Computed values

| Compound | Theory | Optical permittivity ε_opt |
|---|---|---|
| tetragonal InTlSe2 | r2SCAN meta-GGA | 8.43 |